DFT results

At the r²SCAN level, AgBaMgPt (space group R3m) shows an unscreened Drude ħω_p of 3.93 eV, a minimum unscreened ħω_p over polarizations of 2.77 eV, a lowest plasmon frequency of 6.17 eV, a Q_LSP (−ε′/ε″) at 633 nm of 0.58, an α_s (opaque sample) of 43 % and a light transmittance τ_v of a 10 nm layer of 46 %.